r²SCAN run on ZrO2 (Pca21), interstitial Cl (remark: the guest may have taken a host atom's site) finished: distance from the Cl atom to its nearest neighbour, Zr (charge +1) = 2.39 Å, distance from the Cl atom to its nearest neighbour, Zr (charge -1) = 2.39 Å, distance from the Cl atom to its nearest neighbour, Zr (charge -2) = 2.40 Å